compound & symmetry & method & remark & Pugh ratio (K/G) & longitudinal speed of sound [km s⁻¹] & transverse sound velocity [km s⁻¹] & average sound velocity [km s⁻¹] & Debye temperature [K] & minimum lattice thermal conductivity [W/mK] \\
\hline
Ba3V2O3S4 & P6_3 & DFT-r2SCAN & - & 2.50 & 4.21 & 2.15 & 2.41 & 254 & 0.60 \\
Y4Zn5Ge6 & Cmc2_1 & DFT-r2SCAN & metallic, and in good metals electrons carry most of the heat & 1.44 & 5.06 & 3.04 & 3.36 & 369 & 0.84 \\
Mn3Ir4Ga & Pmmm & DFT-r2SCAN & metallic, and in good metals electrons carry most of the heat & 2.09 & 5.06 & 2.73 & 3.05 & 377 & 1.0 \\
SrCaBi & P4/nmm & r²SCAN+rVV10 & metallic, and in good metals electrons carry most of the heat & 1.35 & 3.48 & 2.12 & 2.34 & 212 & 0.40 \\
CdZnSn2Sb4 & I-4 & r²SCAN+rVV10 & - & 2.05 & 3.69 & 2.01 & 2.24 & 209 & 0.42 \\
C22H32N4O4 & P-1 & r²SCAN+rVV10 & - & 2.29 & 3.88 & 2.04 & 2.28 & 335 & 1.1 \\
Ca2MgAsP & Cmc2_1 & DFT-r2SCAN & - & 1.50 & 5.80 & 3.44 & 3.81 & 391 & 0.84 \\
Ca2ZrSe4 & Pbam & r²SCAN+rVV10 & - & 2.03 & 4.49 & 2.45 & 2.73 & 275 & 0.60 \\